{"compound": "CuH2KO2", "space_group": "C2, No. 5", "method": "DFT-PBEsol", "mean K-site bond distance (CN = 4) [Å]": 2.654}